## LaLuTaNbO8 [P2]
TPSS results
remark: doubtful: it includes the strain energy of another functional's geometry
energy of mixing ΔE_mix (reference states: Lu2TaNbO8 and La2TaNbO8, both in space group P2): 19.36 meV per atom